Formula, Case, Method, Remark, "E_seg at the most stable site (reference: most stable site in bulk Mo, negative = bound) [eV]"
Zn solute at the bcc Mo Σ7 (321)[-111] STGB, solute coverage 1.08 atoms/nm², RPBE, the same calculation in r2SCAN missed its lab check, -0.56